Computed values

[optB88-vdW] Ta₅Nb [No. 166]: density of states within about 0.4 eV of the Fermi energy = 1.023 states/eV per atom, alloy formation energy referenced to the Fd3̄m phases of niobium and tantalum = -5.931 meV atom⁻¹